PET-OMat-S (machine-learned potential) run on ordered W0.5Mo0.5Se0.25S0.75Te, 2D slab finished: E_mix (reference: WMoS2Te2 and WMoSe2Te2 sheets of the same type) = -0.458 meV/atom
PBEsol+D3 run on CsKNa2Se2 (P-4m2) (remark: doubtful: the cell and its end members may not have kept one structure) finished: E_mix (ref. KNaSe and CsNaSe, both F-43m) = 7.892 meV/atom
r2SCAN+rVV10 run on Nb2CN (Pm), Ta incorporated on the Nb sublattice (site 5 of 8), 1-in-16 replacement (remark: doubtful: it includes the strain energy of another functional's geometry) finished: ΔE_sub = -0.07 eV
AM05 run on In6NP5 (P2), neutral missing P atom (site 1 of 3), supercell size: 24 atoms, reference: pure elements (remark: doubtful: it includes the strain energy of another functional's geometry) finished: defect formation enthalpy ΔHf = 2.28 eV
revPBE run on GaAl2P3 (P3m1), (11-20) surface, 9.7 Å film finished: electron affinity = 4.42 eV
GGA-PBE run on chromium(III) tantalate (Cmmm) (remark: without LO-TO splitting) finished: ω_max(Γ) = 758 cm⁻¹
rev-vdW-DF2 run on rhombohedral Sb2Se3 (R-3m), sheet, 1 layer finished: calculated band gap Eg = 0.58 eV; vs observed: bulk Sb2Se3 (phase not stated): band gap = 1.2 eV (direct, approximate)
HSE06@PBE run on Ge2Sb2S5 (P-3m1), 2D slab, number of layers: 2 finished: ionization potential = 5.54 eV